We ran HSE06 on a substitutional Ir atom (IrSi) in Si-I (charge 0, spin 1/2, about C3v symmetry, nucleus: Si with 4 Si at 2.35 to 2.36 Å, 6.01 Å from the atom with the most spin, mean of 3 alike) (remark: the isotropic part lacks core polarization) and found that its ²⁹Si principal hyperfine coupling constant (smallest in magnitude) is -13.5 MHz, its median-magnitude eigenvalue of A(²⁹Si) is -13.8 MHz and its largest-magnitude principal component of A(²⁹Si) is -20.1 MHz.

When the B-F pair (BC–FC) in 4H-SiC (4H polytype, charge +1, spin 1/2, on the quasi-cubic site of C and the quasi-cubic site of C, about C1 symmetry, nucleus: Si with 4 C at 1.87 to 1.90 Å, 3.12 Å from the atom with the most spin) is calculated with HSE06 (remark: this charge is never the stable one; the isotropic part lacks core polarization), the ²⁹Si principal hyperfine coupling constant (smallest in magnitude) is -91.7 MHz, the median-magnitude eigenvalue of A(²⁹Si) is -91.9 MHz and the largest-magnitude principal component of A(²⁹Si) is -95.3 MHz.